Relaxed structures from a DFT study of Ir(C2H4)2Cp adsorbed on Ir(111) precovered with 7.4 O per nm²

They can include metastable forms and reference structures, such as a clean host or a free molecule. Learned potentials proposed many of the starting structures, and made any amorphous part.

A slab (C9H13Ir151O12), relaxed in rev-vdW-DF2 with the first 100 atoms held:
185
Lattice="13.643 0 0 -6.8215 11.8152 0 0 0 32.5" pbc="T T F"
Ir 1.364 0.788 6
Ir 4.093 0.788 6
Ir 6.821 0.788 6
Ir 9.55 0.788 6
Ir 12.279 0.788 6
Ir 0 3.151 6
Ir 2.729 3.151 6
Ir 5.457 3.151 6
Ir 8.186 3.151 6
Ir 10.914 3.151 6
Ir -1.364 5.514 6
Ir 1.364 5.514 6
Ir 4.093 5.514 6
Ir 6.822 5.514 6
Ir 9.55 5.514 6
Ir -2.729 7.877 6
Ir 0 7.877 6
Ir 2.729 7.877 6
Ir 5.457 7.877 6
Ir 8.186 7.877 6
Ir -4.093 10.24 6
Ir -1.364 10.24 6
Ir 1.364 10.24 6
Ir 4.093 10.24 6
Ir 6.822 10.24 6
Ir 0 0 8.228
Ir 2.729 0 8.228
Ir 5.457 0 8.228
Ir 8.186 0 8.228
Ir 10.914 0 8.228
Ir -1.364 2.363 8.228
Ir 1.364 2.363 8.228
Ir 4.093 2.363 8.228
Ir 6.822 2.363 8.228
Ir 9.55 2.363 8.228
Ir -2.729 4.726 8.228
Ir 0 4.726 8.228
Ir 2.729 4.726 8.228
Ir 5.457 4.726 8.228
Ir 8.186 4.726 8.228
Ir -4.093 7.089 8.228
Ir -1.364 7.089 8.228
Ir 1.364 7.089 8.228
Ir 4.093 7.089 8.228
Ir 6.821 7.089 8.228
Ir -5.457 9.452 8.228
Ir -2.729 9.452 8.228
Ir 0 9.452 8.228
Ir 2.729 9.452 8.228
Ir 5.457 9.452 8.228
Ir 0 1.575 10.456
Ir 2.729 1.575 10.456
Ir 5.457 1.575 10.456
Ir 8.186 1.575 10.456
Ir 10.914 1.575 10.456
Ir -1.364 3.938 10.456
Ir 1.364 3.938 10.456
Ir 4.093 3.938 10.456
Ir 6.822 3.938 10.456
Ir 9.55 3.938 10.456
Ir -2.729 6.301 10.456
Ir 0 6.301 10.456
Ir 2.729 6.301 10.456
Ir 5.457 6.301 10.456
Ir 8.186 6.301 10.456
Ir -4.093 8.665 10.456
Ir -1.364 8.665 10.456
Ir 1.364 8.665 10.456
Ir 4.093 8.665 10.456
Ir 6.821 8.665 10.456
Ir -5.457 11.027 10.456
Ir -2.729 11.027 10.456
Ir 0 11.027 10.456
Ir 2.729 11.027 10.456
Ir 5.457 11.027 10.456
Ir 1.364 0.788 12.684
Ir 4.093 0.788 12.684
Ir 6.821 0.788 12.684
Ir 9.55 0.788 12.684
Ir 12.279 0.788 12.684
Ir 0 3.151 12.684
Ir 2.729 3.151 12.684
Ir 5.457 3.151 12.684
Ir 8.186 3.151 12.684
Ir 10.914 3.151 12.684
Ir -1.364 5.514 12.684
Ir 1.364 5.514 12.684
Ir 4.093 5.514 12.684
Ir 6.822 5.514 12.684
Ir 9.55 5.514 12.684
Ir -2.729 7.877 12.684
Ir 0 7.877 12.684
Ir 2.729 7.877 12.684
Ir 5.457 7.877 12.684
Ir 8.186 7.877 12.684
Ir -4.093 10.24 12.684
Ir -1.364 10.24 12.684
Ir 1.364 10.24 12.684
Ir 4.093 10.24 12.684
Ir 6.822 10.24 12.684
Ir 5.464 0.002 14.871
Ir 8.185 0.004 14.938
Ir 10.912 0.004 14.863
Ir 13.631 0.002 14.91
Ir 12.277 2.349 14.919
Ir 1.373 2.371 14.92
Ir 4.082 2.357 14.905
Ir 6.826 2.367 14.942
Ir 9.552 2.369 14.872
Ir -2.727 4.727 14.917
Ir -0.01 4.726 14.867
Ir 2.715 4.739 14.925
Ir 5.459 4.716 14.902
Ir 8.19 4.741 14.898
Ir -1.361 7.098 14.922
Ir 1.357 7.093 14.863
Ir 4.081 7.087 14.934
Ir 6.819 7.092 14.863
Ir 9.54 7.083 14.9
Ir 0 9.441 14.915
Ir 5.458 9.434 14.917
Ir -5.447 9.466 14.914
Ir -2.736 9.455 14.925
Ir 2.727 9.472 14.897
Ir -4.079 11.811 14.89
Ir 5.467 1.599 17.122
Ir 10.916 1.572 17.13
Ir -1.445 3.937 17.13
Ir 4.076 3.932 17.083
Ir 9.605 3.987 17.148
Ir -2.704 6.212 17.136
Ir -0.01 6.303 17.128
Ir 5.431 6.291 17.111
Ir 1.362 8.666 17.125
Ir 6.826 8.676 17.102
Ir -5.459 11.018 17.094
Ir 0.031 11.01 17.116
Ir 5.475 11.01 17.097
Ir -0.093 1.505 17.169
Ir 8.116 1.528 17.208
Ir 2.74 1.618 17.17
Ir 1.393 3.929 17.183
Ir 6.757 3.922 17.161
Ir 2.771 6.273 17.188
Ir 8.2 6.3 17.199
Ir -1.268 8.616 17.171
Ir 4.186 8.617 17.188
Ir -4.121 8.734 17.183
Ir -2.741 11.002 17.207
Ir 2.69 11.013 17.195
O 1.333 0.721 18.442
O -0.083 3.16 18.409
O 8.243 3.19 18.401
O -2.717 7.794 18.391
O 2.707 7.901 18.434
O 4.156 10.248 18.432
O 4.149 0.831 18.461
O 9.584 0.823 18.454
O 1.317 5.548 18.453
O 6.743 5.521 18.452
O 8.124 7.939 18.471
O -1.276 10.239 18.457
H 4.844 5.846 19.874
H 5.55 2.419 20.018
H 1.947 1.982 20.096
H 6.298 4.075 20.327
H 1.09 4.514 20.516
H 3.247 6.391 20.6
C 5.704 3.245 20.718
C 4.191 5.861 20.749
C 2.051 2.55 21.016
C 1.587 3.882 21.248
Ir 3.836 3.899 21.555
C 4.766 5.763 22.045
C 5.702 2.985 22.115
H 5.853 5.675 22.136
C 2.7 2.105 22.207
H 3.158 1.128 22.345
H 5.535 1.967 22.472
C 1.892 4.241 22.602
H 6.289 3.608 22.793
H 4.284 6.241 22.902
H 1.647 5.186 23.081
C 2.583 3.141 23.209
H 2.927 3.086 24.238

A slab (C9H13Ir151O12), relaxed in rev-vdW-DF2 with the first 100 atoms held:
185
Lattice="13.643 0 0 -6.8215 11.8152 0 0 0 32.5" pbc="T T F"
Ir 1.364 0.788 6
Ir 4.093 0.788 6
Ir 6.821 0.788 6
Ir 9.55 0.788 6
Ir 12.279 0.788 6
Ir 0 3.151 6
Ir 2.729 3.151 6
Ir 5.457 3.151 6
Ir 8.186 3.151 6
Ir 10.914 3.151 6
Ir -1.364 5.514 6
Ir 1.364 5.514 6
Ir 4.093 5.514 6
Ir 6.822 5.514 6
Ir 9.55 5.514 6
Ir -2.729 7.877 6
Ir 0 7.877 6
Ir 2.729 7.877 6
Ir 5.457 7.877 6
Ir 8.186 7.877 6
Ir -4.093 10.24 6
Ir -1.364 10.24 6
Ir 1.364 10.24 6
Ir 4.093 10.24 6
Ir 6.822 10.24 6
Ir 0 0 8.228
Ir 2.729 0 8.228
Ir 5.457 0 8.228
Ir 8.186 0 8.228
Ir 10.914 0 8.228
Ir -1.364 2.363 8.228
Ir 1.364 2.363 8.228
Ir 4.093 2.363 8.228
Ir 6.822 2.363 8.228
Ir 9.55 2.363 8.228
Ir -2.729 4.726 8.228
Ir 0 4.726 8.228
Ir 2.729 4.726 8.228
Ir 5.457 4.726 8.228
Ir 8.186 4.726 8.228
Ir -4.093 7.089 8.228
Ir -1.364 7.089 8.228
Ir 1.364 7.089 8.228
Ir 4.093 7.089 8.228
Ir 6.821 7.089 8.228
Ir -5.457 9.452 8.228
Ir -2.729 9.452 8.228
Ir 0 9.452 8.228
Ir 2.729 9.452 8.228
Ir 5.457 9.452 8.228
Ir 0 1.575 10.456
Ir 2.729 1.575 10.456
Ir 5.457 1.575 10.456
Ir 8.186 1.575 10.456
Ir 10.914 1.575 10.456
Ir -1.364 3.938 10.456
Ir 1.364 3.938 10.456
Ir 4.093 3.938 10.456
Ir 6.822 3.938 10.456
Ir 9.55 3.938 10.456
Ir -2.729 6.301 10.456
Ir 0 6.301 10.456
Ir 2.729 6.301 10.456
Ir 5.457 6.301 10.456
Ir 8.186 6.301 10.456
Ir -4.093 8.665 10.456
Ir -1.364 8.665 10.456
Ir 1.364 8.665 10.456
Ir 4.093 8.665 10.456
Ir 6.821 8.665 10.456
Ir -5.457 11.027 10.456
Ir -2.729 11.027 10.456
Ir 0 11.027 10.456
Ir 2.729 11.027 10.456
Ir 5.457 11.027 10.456
Ir 1.364 0.788 12.684
Ir 4.093 0.788 12.684
Ir 6.821 0.788 12.684
Ir 9.55 0.788 12.684
Ir 12.279 0.788 12.684
Ir 0 3.151 12.684
Ir 2.729 3.151 12.684
Ir 5.457 3.151 12.684
Ir 8.186 3.151 12.684
Ir 10.914 3.151 12.684
Ir -1.364 5.514 12.684
Ir 1.364 5.514 12.684
Ir 4.093 5.514 12.684
Ir 6.822 5.514 12.684
Ir 9.55 5.514 12.684
Ir -2.729 7.877 12.684
Ir 0 7.877 12.684
Ir 2.729 7.877 12.684
Ir 5.457 7.877 12.684
Ir 8.186 7.877 12.684
Ir -4.093 10.24 12.684
Ir -1.364 10.24 12.684
Ir 1.364 10.24 12.684
Ir 4.093 10.24 12.684
Ir 6.822 10.24 12.684
Ir 5.463 0.005 14.873
Ir 8.185 0.004 14.939
Ir 10.912 0.004 14.862
Ir 13.63 0.002 14.911
Ir 1.377 2.373 14.915
Ir 4.082 2.367 14.923
Ir 6.821 2.368 14.938
Ir 9.55 2.369 14.871
Ir 12.277 2.35 14.919
Ir -2.728 4.726 14.917
Ir -0.009 4.726 14.864
Ir 2.723 4.734 14.941
Ir 5.449 4.71 14.914
Ir 8.186 4.742 14.898
Ir -1.359 7.097 14.922
Ir 1.358 7.091 14.861
Ir 4.083 7.081 14.931
Ir 6.816 7.09 14.861
Ir 9.537 7.081 14.901
Ir 0 9.44 14.915
Ir 5.458 9.433 14.917
Ir -5.447 9.467 14.912
Ir -2.738 9.455 14.926
Ir 2.725 9.472 14.894
Ir -4.078 11.813 14.888
Ir 5.472 1.588 17.12
Ir 10.915 1.57 17.127
Ir -1.447 3.935 17.131
Ir 6.772 3.92 17.147
Ir 9.605 3.985 17.146
Ir -2.704 6.211 17.135
Ir -0.014 6.304 17.128
Ir 5.432 6.296 17.106
Ir 1.36 8.667 17.123
Ir 6.825 8.676 17.099
Ir -5.464 11.018 17.099
Ir 0.03 11.008 17.114
Ir 5.473 11.011 17.096
Ir -0.093 1.504 17.172
Ir 8.117 1.53 17.207
Ir 2.725 1.602 17.156
Ir 1.371 3.922 17.163
Ir 4.077 3.926 17.199
Ir 2.765 6.292 17.174
Ir 8.202 6.301 17.194
Ir -1.269 8.617 17.17
Ir 4.178 8.621 17.179
Ir -4.126 8.735 17.182
Ir -2.744 10.996 17.207
Ir 2.691 11.012 17.194
O 1.333 0.726 18.448
O -0.087 3.157 18.415
O 8.244 3.188 18.41
O 1.322 5.538 18.441
O 6.742 5.522 18.448
O -2.72 7.795 18.389
O 2.705 7.908 18.447
O 4.156 10.245 18.437
O 4.149 0.826 18.452
O 9.583 0.821 18.454
O 8.118 7.936 18.478
O -1.276 10.237 18.46
C 3.959 3.751 19.343
H 3.582 4.913 19.419
H 3.086 3.126 19.564
H 5.153 7.682 19.769
H 6.083 3.783 19.944
C 5.075 3.491 20.248
H 1.489 4.409 20.619
H 5.041 2.542 20.791
C 5.059 7.226 20.753
H 6.946 6.037 20.89
Ir 4.09 5.144 21.157
C 6.008 6.341 21.349
H 3.056 7.953 21.43
C 2.037 4.654 21.532
C 3.945 7.359 21.625
H 2.965 2.687 21.713
C 2.886 3.687 22.147
H 1.563 5.431 22.136
C 5.504 5.928 22.629
C 4.205 6.543 22.788
H 3.051 3.713 23.228
H 6.008 5.294 23.351
H 3.559 6.445 23.657

A slab (C9H13Ir151O12), relaxed in rev-vdW-DF2 with the first 100 atoms held:
185
Lattice="13.643 0 0 -6.8215 11.8152 0 0 0 32.5" pbc="T T F"
Ir 1.364 0.788 6
Ir 4.093 0.788 6
Ir 6.821 0.788 6
Ir 9.55 0.788 6
Ir 12.279 0.788 6
Ir 0 3.151 6
Ir 2.729 3.151 6
Ir 5.457 3.151 6
Ir 8.186 3.151 6
Ir 10.914 3.151 6
Ir -1.364 5.514 6
Ir 1.364 5.514 6
Ir 4.093 5.514 6
Ir 6.822 5.514 6
Ir 9.55 5.514 6
Ir -2.729 7.877 6
Ir 0 7.877 6
Ir 2.729 7.877 6
Ir 5.457 7.877 6
Ir 8.186 7.877 6
Ir -4.093 10.24 6
Ir -1.364 10.24 6
Ir 1.364 10.24 6
Ir 4.093 10.24 6
Ir 6.822 10.24 6
Ir 0 0 8.228
Ir 2.729 0 8.228
Ir 5.457 0 8.228
Ir 8.186 0 8.228
Ir 10.914 0 8.228
Ir -1.364 2.363 8.228
Ir 1.364 2.363 8.228
Ir 4.093 2.363 8.228
Ir 6.822 2.363 8.228
Ir 9.55 2.363 8.228
Ir -2.729 4.726 8.228
Ir 0 4.726 8.228
Ir 2.729 4.726 8.228
Ir 5.457 4.726 8.228
Ir 8.186 4.726 8.228
Ir -4.093 7.089 8.228
Ir -1.364 7.089 8.228
Ir 1.364 7.089 8.228
Ir 4.093 7.089 8.228
Ir 6.821 7.089 8.228
Ir -5.457 9.452 8.228
Ir -2.729 9.452 8.228
Ir 0 9.452 8.228
Ir 2.729 9.452 8.228
Ir 5.457 9.452 8.228
Ir 0 1.575 10.456
Ir 2.729 1.575 10.456
Ir 5.457 1.575 10.456
Ir 8.186 1.575 10.456
Ir 10.914 1.575 10.456
Ir -1.364 3.938 10.456
Ir 1.364 3.938 10.456
Ir 4.093 3.938 10.456
Ir 6.822 3.938 10.456
Ir 9.55 3.938 10.456
Ir -2.729 6.301 10.456
Ir 0 6.301 10.456
Ir 2.729 6.301 10.456
Ir 5.457 6.301 10.456
Ir 8.186 6.301 10.456
Ir -4.093 8.665 10.456
Ir -1.364 8.665 10.456
Ir 1.364 8.665 10.456
Ir 4.093 8.665 10.456
Ir 6.821 8.665 10.456
Ir -5.457 11.027 10.456
Ir -2.729 11.027 10.456
Ir 0 11.027 10.456
Ir 2.729 11.027 10.456
Ir 5.457 11.027 10.456
Ir 1.364 0.788 12.684
Ir 4.093 0.788 12.684
Ir 6.821 0.788 12.684
Ir 9.55 0.788 12.684
Ir 12.279 0.788 12.684
Ir 0 3.151 12.684
Ir 2.729 3.151 12.684
Ir 5.457 3.151 12.684
Ir 8.186 3.151 12.684
Ir 10.914 3.151 12.684
Ir -1.364 5.514 12.684
Ir 1.364 5.514 12.684
Ir 4.093 5.514 12.684
Ir 6.822 5.514 12.684
Ir 9.55 5.514 12.684
Ir -2.729 7.877 12.684
Ir 0 7.877 12.684
Ir 2.729 7.877 12.684
Ir 5.457 7.877 12.684
Ir 8.186 7.877 12.684
Ir -4.093 10.24 12.684
Ir -1.364 10.24 12.684
Ir 1.364 10.24 12.684
Ir 4.093 10.24 12.684
Ir 6.822 10.24 12.684
Ir 5.463 0.003 14.871
Ir 8.185 0.003 14.934
Ir 10.913 0.004 14.862
Ir 13.631 0.002 14.909
Ir 12.277 2.35 14.92
Ir 1.372 2.371 14.919
Ir 4.082 2.355 14.902
Ir 6.828 2.367 14.943
Ir 9.552 2.369 14.874
Ir -2.728 4.727 14.916
Ir -0.01 4.727 14.867
Ir 2.714 4.739 14.921
Ir 5.461 4.718 14.896
Ir 8.19 4.74 14.903
Ir -1.36 7.099 14.921
Ir 1.358 7.093 14.864
Ir 4.081 7.087 14.936
Ir 6.819 7.092 14.865
Ir 9.539 7.082 14.901
Ir 0.001 9.441 14.913
Ir 5.46 9.434 14.918
Ir -5.447 9.467 14.914
Ir -2.737 9.454 14.924
Ir 2.728 9.473 14.898
Ir -4.08 11.812 14.892
Ir 5.466 1.596 17.12
Ir 10.917 1.573 17.129
Ir -1.442 3.939 17.124
Ir 4.076 3.932 17.065
Ir -2.703 6.214 17.132
Ir -0.01 6.302 17.133
Ir 5.432 6.289 17.116
Ir 1.365 8.666 17.126
Ir 6.828 8.677 17.102
Ir -5.459 11.023 17.099
Ir 0.033 11.007 17.114
Ir 5.475 11.01 17.098
Ir -0.087 1.5 17.17
Ir 8.118 1.516 17.2
Ir 2.737 1.621 17.18
Ir 1.397 3.934 17.186
Ir 6.743 3.927 17.163
Ir 9.611 3.991 17.16
Ir 2.771 6.269 17.198
Ir 8.194 6.296 17.203
Ir -1.261 8.621 17.167
Ir 4.187 8.615 17.189
Ir -4.126 8.738 17.178
Ir -2.74 11.002 17.205
Ir 2.691 11.017 17.195
O 1.337 0.726 18.446
O -0.075 3.155 18.399
O 8.223 3.174 18.384
O -2.716 7.811 18.38
O 2.709 7.901 18.433
O 4.155 10.248 18.431
O 4.154 0.831 18.454
O 9.587 0.826 18.463
O 1.316 5.544 18.459
O 6.731 5.519 18.464
O 8.125 7.938 18.477
O -1.273 10.239 18.457
H 10.244 2.761 20.412
C 10.462 3.822 20.513
H 8.416 4.747 20.496
H -0.923 3.886 20.6
C -1.871 4.417 20.646
C 9.494 4.87 20.556
C -2.037 5.842 20.719
C -3.45 6.107 20.723
H -1.243 6.584 20.765
H -3.913 7.09 20.774
Ir 10.691 4.851 22.509
H 11.85 2.41 22.85
H 9.435 7.101 23.416
C 11.356 3.093 23.545
H 8.148 4.944 23.548
H -0.553 4.41 23.721
C 9.873 6.238 23.923
C -1.589 4.238 24.026
C 9.145 5.016 23.989
H 10.573 2.63 24.149
H -3.062 6.494 24.714
H 9.309 4.341 24.834
H -1.839 4.641 25.012

A slab (C9H13Ir151O12), relaxed in rev-vdW-DF2 with the first 100 atoms held:
185
Lattice="13.643 0 0 -6.8215 11.8152 0 0 0 32.5" pbc="T T F"
Ir 1.364 0.788 6
Ir 4.093 0.788 6
Ir 6.821 0.788 6
Ir 9.55 0.788 6
Ir 12.279 0.788 6
Ir 0 3.151 6
Ir 2.729 3.151 6
Ir 5.457 3.151 6
Ir 8.186 3.151 6
Ir 10.914 3.151 6
Ir -1.364 5.514 6
Ir 1.364 5.514 6
Ir 4.093 5.514 6
Ir 6.822 5.514 6
Ir 9.55 5.514 6
Ir -2.729 7.877 6
Ir 0 7.877 6
Ir 2.729 7.877 6
Ir 5.457 7.877 6
Ir 8.186 7.877 6
Ir -4.093 10.24 6
Ir -1.364 10.24 6
Ir 1.364 10.24 6
Ir 4.093 10.24 6
Ir 6.822 10.24 6
Ir 0 0 8.228
Ir 2.729 0 8.228
Ir 5.457 0 8.228
Ir 8.186 0 8.228
Ir 10.914 0 8.228
Ir -1.364 2.363 8.228
Ir 1.364 2.363 8.228
Ir 4.093 2.363 8.228
Ir 6.822 2.363 8.228
Ir 9.55 2.363 8.228
Ir -2.729 4.726 8.228
Ir 0 4.726 8.228
Ir 2.729 4.726 8.228
Ir 5.457 4.726 8.228
Ir 8.186 4.726 8.228
Ir -4.093 7.089 8.228
Ir -1.364 7.089 8.228
Ir 1.364 7.089 8.228
Ir 4.093 7.089 8.228
Ir 6.821 7.089 8.228
Ir -5.457 9.452 8.228
Ir -2.729 9.452 8.228
Ir 0 9.452 8.228
Ir 2.729 9.452 8.228
Ir 5.457 9.452 8.228
Ir 0 1.575 10.456
Ir 2.729 1.575 10.456
Ir 5.457 1.575 10.456
Ir 8.186 1.575 10.456
Ir 10.914 1.575 10.456
Ir -1.364 3.938 10.456
Ir 1.364 3.938 10.456
Ir 4.093 3.938 10.456
Ir 6.822 3.938 10.456
Ir 9.55 3.938 10.456
Ir -2.729 6.301 10.456
Ir 0 6.301 10.456
Ir 2.729 6.301 10.456
Ir 5.457 6.301 10.456
Ir 8.186 6.301 10.456
Ir -4.093 8.665 10.456
Ir -1.364 8.665 10.456
Ir 1.364 8.665 10.456
Ir 4.093 8.665 10.456
Ir 6.821 8.665 10.456
Ir -5.457 11.027 10.456
Ir -2.729 11.027 10.456
Ir 0 11.027 10.456
Ir 2.729 11.027 10.456
Ir 5.457 11.027 10.456
Ir 1.364 0.788 12.684
Ir 4.093 0.788 12.684
Ir 6.821 0.788 12.684
Ir 9.55 0.788 12.684
Ir 12.279 0.788 12.684
Ir 0 3.151 12.684
Ir 2.729 3.151 12.684
Ir 5.457 3.151 12.684
Ir 8.186 3.151 12.684
Ir 10.914 3.151 12.684
Ir -1.364 5.514 12.684
Ir 1.364 5.514 12.684
Ir 4.093 5.514 12.684
Ir 6.822 5.514 12.684
Ir 9.55 5.514 12.684
Ir -2.729 7.877 12.684
Ir 0 7.877 12.684
Ir 2.729 7.877 12.684
Ir 5.457 7.877 12.684
Ir 8.186 7.877 12.684
Ir -4.093 10.24 12.684
Ir -1.364 10.24 12.684
Ir 1.364 10.24 12.684
Ir 4.093 10.24 12.684
Ir 6.822 10.24 12.684
Ir 5.462 0.005 14.873
Ir 8.186 0.007 14.943
Ir 10.913 0.007 14.867
Ir 13.622 0.004 14.914
Ir -1.36 2.373 14.945
Ir 1.377 2.358 14.899
Ir 4.081 2.366 14.918
Ir 6.822 2.366 14.938
Ir 9.553 2.368 14.876
Ir -2.727 4.724 14.933
Ir 0.001 4.729 14.863
Ir 2.727 4.73 14.926
Ir 5.45 4.708 14.909
Ir 8.186 4.743 14.901
Ir -1.369 7.109 14.904
Ir 1.347 7.079 14.885
Ir 4.095 7.089 14.907
Ir 6.818 7.089 14.859
Ir 9.545 7.074 14.928
Ir 0.003 9.443 14.917
Ir 5.454 9.437 14.915
Ir -5.452 9.467 14.908
Ir -2.742 9.461 14.93
Ir 2.724 9.469 14.89
Ir -4.078 11.81 14.886
Ir 5.461 1.596 17.12
Ir 10.923 1.576 17.14
Ir 9.559 3.949 17.141
Ir 1.39 3.97 17.114
Ir 0.003 6.298 17.123
Ir 2.686 6.268 17.091
Ir 5.422 6.295 17.093
Ir 1.354 8.624 17.111
Ir 6.811 8.671 17.096
Ir -5.478 11.016 17.1
Ir 0.03 11.002 17.113
Ir 5.458 11.006 17.1
Ir -0.078 1.501 17.184
Ir 8.105 1.528 17.211
Ir 2.719 1.594 17.153
Ir -1.436 3.903 17.209
Ir 4.051 3.943 17.18
Ir 6.754 3.911 17.153
Ir -2.778 6.231 17.184
Ir 8.188 6.294 17.189
Ir 4.155 8.593 17.182
Ir -1.284 8.666 17.162
Ir -4.155 8.758 17.173
Ir -2.75 11.014 17.211
Ir 2.68 10.992 17.198
O 9.583 0.815 18.446
O 0.049 3.164 18.408
O 8.206 3.17 18.435
O 6.727 5.517 18.443
O -2.746 7.877 18.371
O 4.139 10.23 18.439
O 1.329 0.721 18.451
O 4.147 0.842 18.459
O -1.313 5.526 18.462
O 2.69 7.817 18.452
O 8.098 7.939 18.478
O -1.272 10.263 18.474
C 3.889 3.823 19.32
H 3.63 5.03 19.343
H 2.953 3.296 19.536
H 5.431 7.693 19.741
H 5.986 3.68 19.987
C 4.947 3.492 20.268
H 1.448 4.809 20.381
C 5.262 7.246 20.718
H 4.805 2.574 20.845
H 7.013 5.87 20.906
Ir 4.081 5.261 21.086
C 1.963 5.026 21.321
C 6.097 6.264 21.336
H 3.319 8.159 21.335
H 2.638 2.97 21.622
C 4.142 7.484 21.556
H 1.541 5.872 21.869
C 2.649 3.988 22.022
C 5.518 5.907 22.602
C 4.284 6.647 22.724
H 2.737 4.034 23.11
H 5.936 5.225 23.337
H 3.606 6.613 23.574
